{"formula": "one adsorbed O atom on an Ta(100) substrate", "xc": "transition-state theory on PBEsol with r²SCAN+rVV10's prefactor", "remark": "the same calculation in r2SCAN+rVV10 missed its lab check on barriers", "per-path rate constant for hopping in the lowest-barrier direction at 25 °C [s⁻¹]": 3.3e+06, "per-path rate constant for hopping in the lowest-barrier direction at 100 °C [s⁻¹]": 5.4e+07, "per-path rate constant for hopping in the lowest-barrier direction at 250 °C [s⁻¹]": 1.3e+09, "per-path rate constant for hopping in the lowest-barrier direction at 400 °C [s⁻¹]": 7.1e+09}
{"formula": "lone cobalt adatom on otherwise adsorbate-free β-Si3N4(0001)", "xc": "transition-state theory on PBEsol with r²SCAN+rVV10's prefactor", "remark": "the same calculation in r2SCAN+rVV10 missed its lab check on barriers; the adatom is metastable, as it's lower once it enters or rearranges the surface; the surface is metastable, as it has a lower form", "per-path rate constant for hopping in the lowest-barrier direction at 25 °C [s⁻¹]": 5.7e-17, "per-path rate constant for hopping in the lowest-barrier direction at 100 °C [s⁻¹]": 3.6e-11, "per-path rate constant for hopping in the lowest-barrier direction at 250 °C [s⁻¹]": 0.00015, "per-path rate constant for hopping in the lowest-barrier direction at 400 °C [s⁻¹]": 0.70}
{"formula": "a single In adatom on Ag(100)", "xc": "transition-state theory on r²SCAN+rVV10", "remark": "this method missed its lab check on barriers", "per-path rate constant for hopping in the lowest-barrier direction at 25 °C [s⁻¹]": 4.3e+06, "per-path rate constant for hopping in the lowest-barrier direction at 100 °C [s⁻¹]": 6.1e+07, "per-path rate constant for hopping in the lowest-barrier direction at 250 °C [s⁻¹]": 1.2e+09, "per-path rate constant for hopping in the lowest-barrier direction at 400 °C [s⁻¹]": 6.6e+09}
{"formula": "a single W adatom on Ti(0001)", "xc": "transition-state theory on RPBE with PBEsol's prefactor", "remark": "the same calculation in r2SCAN+rVV10 missed its lab check on barriers; functionals disagree on its spin; only a scale, as the barrier is under 3 kT", "per-path rate constant for hopping in the lowest-barrier direction at 400 °C [s⁻¹]": 1.1e+11}
{"formula": "lone Ga adatom on an octahedrally coordinated (1T) PtS2 monolayer", "xc": "transition-state theory on r²SCAN+rVV10", "remark": "this method missed its lab check on barriers; may depend on the cell and k-mesh; only a scale, as the barrier is under 3 kT", "per-path rate constant for hopping in the lowest-barrier direction at 250 °C [s⁻¹]": 1.2e+11, "per-path rate constant for hopping in the lowest-barrier direction at 400 °C [s⁻¹]": 2.2e+11}
{"formula": "one adsorbed N atom on an Rh(100) substrate", "xc": "transition-state theory on PBEsol with r²SCAN+rVV10's prefactor", "remark": "the same calculation in r2SCAN+rVV10 missed its lab check on barriers", "per-path rate constant for hopping in the lowest-barrier direction at 25 °C [s⁻¹]": 4.4, "per-path rate constant for hopping in the lowest-barrier direction at 100 °C [s⁻¹]": 1100, "per-path rate constant for hopping in the lowest-barrier direction at 250 °C [s⁻¹]": 610000, "per-path rate constant for hopping in the lowest-barrier direction at 400 °C [s⁻¹]": 2e+07}
{"formula": "a single W adatom on Zr(0001)", "xc": "transition-state theory on PBEsol", "remark": "the same calculation in r2SCAN+rVV10 missed its lab check on barriers; functionals disagree on its spin", "per-path rate constant for hopping in the lowest-barrier direction at 25 °C [s⁻¹]": 620000, "per-path rate constant for hopping in the lowest-barrier direction at 100 °C [s⁻¹]": 1.2e+07, "per-path rate constant for hopping in the lowest-barrier direction at 250 °C [s⁻¹]": 3.7e+08, "per-path rate constant for hopping in the lowest-barrier direction at 400 °C [s⁻¹]": 2.4e+09}
{"formula": "single V adatom on uncoated MgO(100)", "xc": "transition-state theory on PBEsol with r²SCAN+rVV10's prefactor", "remark": "the same calculation in r2SCAN+rVV10 missed its lab check on barriers; assumes that the spin changes freely along the path; functionals disagree on its spin", "per-path rate constant for hopping in the lowest-barrier direction at 25 °C [s⁻¹]": 3000, "per-path rate constant for hopping in the lowest-barrier direction at 100 °C [s⁻¹]": 170000, "per-path rate constant for hopping in the lowest-barrier direction at 250 °C [s⁻¹]": 1.7e+07, "per-path rate constant for hopping in the lowest-barrier direction at 400 °C [s⁻¹]": 2.2e+08}
{"formula": "a single Pt adatom on monolayer h-BN", "xc": "transition-state theory on r²SCAN+rVV10", "remark": "this method missed its lab check on barriers", "per-path rate constant for hopping in the lowest-barrier direction at 25 °C [s⁻¹]": 12, "per-path rate constant for hopping in the lowest-barrier direction at 100 °C [s⁻¹]": 2100, "per-path rate constant for hopping in the lowest-barrier direction at 250 °C [s⁻¹]": 750000, "per-path rate constant for hopping in the lowest-barrier direction at 400 °C [s⁻¹]": 2e+07}
{"formula": "a single Y adatom on Cu(100)", "xc": "transition-state theory on RPBE with r²SCAN+rVV10's prefactor", "remark": "the same calculation in r2SCAN+rVV10 missed its lab check on barriers", "per-path rate constant for hopping in the lowest-barrier direction at 25 °C [s⁻¹]": 5.2e+07, "per-path rate constant for hopping in the lowest-barrier direction at 100 °C [s⁻¹]": 4.2e+08, "per-path rate constant for hopping in the lowest-barrier direction at 250 °C [s⁻¹]": 4.7e+09, "per-path rate constant for hopping in the lowest-barrier direction at 400 °C [s⁻¹]": 1.8e+10}
{"formula": "isolated Mo adatom on monolayer WS2 under 1.5% biaxial tensile strain", "xc": "transition-state theory on rev-vdW-DF2 with r²SCAN+rVV10's prefactor", "remark": "the same calculation in r2SCAN+rVV10 missed its lab check on barriers; the adatom is metastable, as it's lower once it enters or rearranges the surface; assumes that the spin changes freely along the path; functionals disagree on its spin", "per-path rate constant for hopping in the lowest-barrier direction at 25 °C [s⁻¹]": 60000, "per-path rate constant for hopping in the lowest-barrier direction at 100 °C [s⁻¹]": 1.9e+06, "per-path rate constant for hopping in the lowest-barrier direction at 250 °C [s⁻¹]": 1e+08, "per-path rate constant for hopping in the lowest-barrier direction at 400 °C [s⁻¹]": 9.1e+08}
{"formula": "one adsorbed Mg atom on an Hf(0001) substrate", "xc": "transition-state theory on RPBE with PBEsol's prefactor", "remark": "the same calculation in r2SCAN+rVV10 missed its lab check on barriers; the slab's magnetism may be an artefact", "per-path rate constant for hopping in the lowest-barrier direction at 25 °C [s⁻¹]": 7.3e+10}